DFT results

Q: What does PET-MAD-S 1.6+D3(BJ) (machine-learned potential) give for the (11$\bar{2}$0) rhombohedral AlBN$_{2}$ surface [R3m, rhombohedral] (5.7 Å thick film)?
A: The surface energy is 1.07 J/m2.

Q: What does PET-OMat-S (machine-learned potential) give for the (11$\bar{2}$0) theta-tantalum mononitride surface [P$\bar{6}$m2, hexagonal] (8.9 Å thick film)?
A: The surface energy is 2.58 J/m2.

Q: What does MACE-MPA-0 (machine-learned potential) give for the (100) ZrSi2-type hafnium disilicide surface (5.5 Å thick film)?
A: The surface energy is 2.09 J/m2.

Task: estimate the PBE result for the (11$\bar{2}$0) trigonal Pb$_{2}$SnS$_{2}$Te surface [P3m1, trigonal] (6.5 Å thick film).
Answer: surface energy 0.35 J/m2